Simulation summary

La2O3 [Pnma] was studied in r2SCAN, where its calculated band gap equals 2.89 eV. Measurements on La2O3 (P-3m1) find a band gap of 6.0 eV.
Within r2SCAN, Li2MgGeTe4 [I-4] is found to have a volume of 31.5 Å³/atom.
Within r2SCAN+rVV10, HfCoZn [Cmcm] is found to have a volume of 14.6 Å³/atom.
CaMg2Sb2 [P-3m1] (at 6 GPa) was studied in HSE06@PBE, where its calculated band gap equals 1.08 eV.
Within MACE-MPA-0 (machine-learned potential), monoclinic AgGaSe2O8 [C2/m, no. 12] (-3% biaxial strain in (001), no Poisson relaxation) is found to have an energy relative to the unstrained cell of 13.09 meV/atom and a mean in-plane stress, positive in tension of -4.910 GPa.
CaHfPt2 [P4/mmm] (on the lattice of CaHfNi2) was studied in AM05, where its density of states within about 0.2 eV of the Fermi level equals 0.484 states/eV per atom and its mean Fermi velocity equals 6.454 10⁵ m/s.
tetragonal HfRh2Cu [P4/mmm, no. 123] was studied in HSE06, where its density of states within about 0.2 eV of the Fermi level equals 0.458 states/eV per atom, its mean Fermi velocity equals 5.002 10⁵ m/s, its shear modulus (Hill average) equals 92.01 GPa, its Young's modulus (Hill average) equals 240.0 GPa, its elastic constant C11 equals 293.1 GPa and its elastic constant C12 equals 141.4 GPa.
orthorhombic Rb2GeClBr3 [Immm, no. 71] was studied in MACE-MPA-0 (machine-learned potential), where its energy of formation equals -1.47 eV/atom.
orthorhombic Y2Ni2Ga [Immm, no. 71] was studied in r2SCAN, where its density of states within about 0.2 eV of the Fermi level equals 0.628 states/eV per atom.
Within PET-OMat-S (machine-learned potential), rhombohedral Mg2Cd2HgTe5 [R3m, no. 160] (-1.2% isotropic strain within the (0001) plane) (remark: without LO-TO splitting) is found to have a top optical phonon of 264 cm-1.
Within PBEsol, hexagonal InBr2I [P63/mmc, no. 194] (remark: doubtful) is found to have a mean electronic relative permittivity of 4.716 and a long-wavelength refractive index (mean over directions) of 2.172.
monoclinic NaInSTe [Cc, no. 9] was studied in PET-MAD-S 1.6+D3(BJ) (machine-learned potential) (remark: without LO-TO splitting), where its top optical phonon equals 322 cm-1.
Within optPBE-vdW, tetragonal Hf4VRu [P4/mmm, no. 123] (remark: not the ground state) is found to have a volume of 19.2 Å³/atom.
rhombohedral Zr3TiS8 [R-3m, no. 166] was studied in HSE06 (remark: doubtful: it includes the strain energy of another functional's geometry), where its energy of mixing from TiS2 and ZrS2 in the Fd-3m structure equals 10.05 meV/atom.
Within rSCAN, In2AlGaSe4 [Cm] (remark: doubtful: it includes the strain energy of another functional's geometry) is found to have an energy of formation of -0.69 eV/atom.
Within r2SCAN, triclinic RbK3I4Br2Cl2 [P1, no. 1] is found to have a volume of 40.7 Å³/atom.